First-principles data

When CF3CHCHC(CF3)O adsorbed on Al/Cu-terminated θ-CuAl2 (101) slab is calculated with detailed balance with unit sticking on optB88-vdW//rev-vdW-DF2 (remark: the same calculation in rev-vdW-DF2 missed its lab check on binding energies; the surface itself rearranges), the log10 of the rate constant for desorption in s⁻¹ at 200 °C is -6.2, the log10 of the rate constant for desorption in s⁻¹ at 300 °C is -1.8 and the log10 of the rate constant for desorption in s⁻¹ at 400 °C is 1.2.